WMo₂NiB₃ (Cmcm)
functional: DFT (r2SCAN)
main component Vzz of the EFG tensor at W: 7.51 ×10²¹ V/m²
asymmetry parameter of the electric field gradient at W: 0.01
main component Vzz of the EFG tensor at Mo: -1.78 ×10²¹ V/m²
asymmetry parameter of the electric field gradient at Mo: 0.26
magnitude of the Mo quadrupole coupling constant: 0.949 MHz
maximum molybdenum nuclear quadrupole resonance (NQR) frequency: 0.281 MHz

AgNpBr₅ (C2/c)
functional: r²SCAN+U
energy above the convex hull: 29 meV/atom
volumetric mass density: 4.86 g/cm^3

Rb₅IO₆ (C2/m)
functional: r²SCAN shifted to the HSE06 gap
refractive index extrapolated to infinite wavelength: 1.69
high-frequency dielectric constant ε∞: 2.87
real refractive index (589 nm): 1.72
long-wavelength refractive-index anisotropy: 0.015
Δn at 589 nm: 0.017
Abbe value: 35

La2MgNi3Sb4 (P-4m2)
functional: DFT (r2SCAN)
worst-axis ρ0λ: 39.5 ×10⁻¹⁶ Ω m²